- AlIn3P3Sb (space group Pmm2), (100) plane strained biaxially by +3%: HSE06 (remark: without LO-TO splitting) top zone-centre optical mode 358 1/cm
- RhTa (space group P4/mmm): BEEF-vdW (remark: without LO-TO splitting) top zone-centre optical mode 193 1/cm
- ZnIr2Zr (space group P4/mmm): PBEsol (remark: without LO-TO splitting) top zone-centre optical mode 225 1/cm
- Rb2TeBr6 (space group I4/m): r2SCAN (remark: without LO-TO splitting) top zone-centre optical mode 190 1/cm